Within DFT-r2SCAN, B impurity at the Σ9 (221)[11̄0] symmetric tilt grain boundary in face-centered cubic Cu (one impurity atom per 0.77 nm²) (remark: not checked against measurements) is found to have a ΔE_seg,FS of an interstitial solute from bulk Cu, no solute repositioning after cleavage (negative if bound) of -0.66 eV.